orthorhombic Nb5Ag intermetallic (#65), -1.5% [100] uniaxial strain by PBEsol (remark: without LO-TO splitting) => highest-frequency Γ mode without LO–TO splitting 233 cm-1
rhombohedral ordered Sc0.5Al0.5N (#160) by LAK => calculated min. direct gap 3.399 eV
TiNbMo3 (R3m) by vdW-DF-cx => near-Fermi-level density of states (DOS, window half-width ≈ 0.2 eV) 0.688 states/eV per atom
SnGe2SiSe8 (P-4) by PBEsol => min. optical phonon freq. at Γ (imag. as negative) 32.82 cm-1, average electronic part of the relative permittivity 7.817, mean long-wavelength refractive index 2.796
ScIn2Ga2N5 (Imm2) by HSE06 => calculated min. direct gap 1.980 eV, directionally averaged hole effective mass (harmonic mean) 0.680 m_0
Fe2AlSi (P4/mmm), -3.6% biaxial strain in the (100) plane by MS-B86bl => calculated band gap 0.00 eV
trigonal strontium silver sulfide (SrAg2S2) (#164) by WC => V/N 21.4 Å³/atom
cubic niobium ruthenium arsenide (NbRuAs) (#216), at the lattice parameters of NbRuSb by PBEsol => calculated min. direct gap 1.306 eV